BaH4O2Br2 in C2/c, (001) surface, 15.2 Å film by HSE06 hybrid DFT => E_vac − E_CBM 1.62 eV
CdZn2Se3 in P21/m, sheet, 1 layer by HSE06+D3 => E_vac − E_CBM 3.45 eV
Ga2AlB2P5 in Cm, (010) surface, 5.3 Å film by DFT-LDA => E_vac − E_CBM 5.54 eV
Pt2SSe3 in P21/m, sheet, 2 layers by r2SCAN+D3(BJ) => E_vac − E_CBM 4.67 eV
perovskite LuGaO3, (001) surface, 10.3 Å film by r2SCAN meta-GGA => E_vac − E_CBM 3.26 eV
ScSe2, neutral Se vacancy (3-fold site) in a sheet, 36-atom cell by r2SCAN meta-GGA => E_vac − E_CBM 4.35 eV
Sb4STe5, sheet by r2SCAN meta-GGA => E_vac − E_CBM 4.29 eV
HfTiPt2Se8, Nb replacing Pt (site 1 of 2) in a sheet, 1 in 4 by r2SCAN meta-GGA => E_vac − E_CBM 4.89 eV
Cs3AuGe4 in Pmmn, (001) surface, 12.2 Å film by vdW-DF3-opt1 => E_vac − E_CBM 2.47 eV
Cs2LaAgI6, (10-10)-oriented slab, about 7 Å thick, with Cl for the outermost I by r2SCAN meta-GGA => E_vac − E_CBM 2.00 eV
NaOsO3 in Pnma, (100) surface, 5.4 Å film by HSEsol+SOC (remark: doubtful) => E_vac − E_CBM 4.92 eV
lithium cyanamide (Li2CN2) in I4/mmm, (100) surface, 3.7 Å film by r2SCAN meta-GGA => E_vac − E_CBM 1.03 eV
Cs2TlMnCl6 in Fm-3m, (110) surface, 7.5 Å film by DFT-LDA => E_vac − E_CBM 5.44 eV
cadmium metagermanate perovskite, (100) surface, 10.6 Å film by DFT (PBEsol) => E_vac − E_CBM 5.03 eV
YScCSe in R3m, (11-20) surface, 7.1 Å film by EV93 => E_vac − E_CBM 2.37 eV
GeSiC in Cm, (010) surface, 9.9 Å film by HSE06 hybrid DFT (remark: doubtful) => E_vac − E_CBM 4.63 eV
InSnTe in R-3m, nanosheet, 2 layers by HSE06+D3(BJ) => E_vac − E_CBM 4.36 eV
BeZnTe2 in Cm, (010) surface, 6.2 Å film by r2SCAN meta-GGA => E_vac − E_CBM 3.81 eV
HfZrSn2S8, (100)-oriented slab, about 12 Å thick, with Se for the outermost S by HISS => E_vac − E_CBM 5.16 eV
Ti2TeSe6 in C2/m, sheet, 1 layer by HSE12 => E_vac − E_CBM 4.80 eV
Cs2FeF6 in P-3m1, (11-20) surface, 6.1 Å film by r2SCAN meta-GGA => E_vac − E_CBM 5.07 eV
MoReS4 in Cm, nanosheet, 1 layer by r2SCAN+D3(BJ) => E_vac − E_CBM 4.43 eV
iron(II) selenate (FeSeO4) in Pmn21, (100) surface, 11.9 Å film by HSE12 (remark: not the ground state; doubtful: the cell isn't fully relaxed) => E_vac − E_CBM 3.84 eV
CaYCuTe3 in P21/m, (010) surface, 4.2 Å film by HSE12s => E_vac − E_CBM 3.28 eV